Calculated properties

[HSE06] (100)-oriented BiRhSr surface (P21/m), 10.9 Å film (remark: doubtful: it includes the strain energy of another functional's geometry): surface energy = 0.5 J/m^2
[MACE-MPA-0 (machine-learned potential)] Co3Pt4Ni2 (C2/m), (100) surface, 7.8 Å film: surface energy = 2.1 J/m^2
[r²SCAN] Mo4WS8Se2 (Cm), Br_S (site 4 of 8), 1 in 24: total spin moment per cell = 1 μ_B, maximum local spin moment = 0.364 μ_B
[r²SCAN] Cu2Ni (P-3m1): mean atomic volume = 11 Å³ per atom
[HSE06] Ba2GeBi2 (C2/m), Ca substituting for Ba (10-fold site), 1 in 12: ΔE_sub = 0.8 eV
[DD-RSH-CAM] Ge3Si3N8 (R3), Bi substituting for Ge, 1 in 6 (remark: doubtful): computed width of the largest electronic gap close to E_F = 1.734 eV
[PET-OMat-S (machine-learned potential)] Ga2In6NAs7 (P1): E_f = 0.0 eV/atom
[HISS] Mg2Ta2Ir3 (R-3m), Ag substituting for Ir (11-fold site), 1 in 12: DOS near E_F (about ±0.4 eV) = 0.211 states/eV per atom
[LDA] GaAl3TeSeS2 (Pm): mean atomic volume = 25 Å³ per atom
[HSE06] (001)-oriented RuV3 surface (Cmcm), 6.3 Å film: computed bandgap = 0.0 eV
[r2SCAN+rVV10] CuSrNaF6 (P312), Cu_i[0], 27-atom cell: computed width of the largest electronic gap close to E_F = 2.732 eV, computed gap between the highest occupied and lowest unoccupied levels = 0.000 eV
[PBEsol] magnesium nitride (Mg3N2) (R-3c), (11-20) surface plane, 10.8 Å film: ionization potential (IP) = 3.0 eV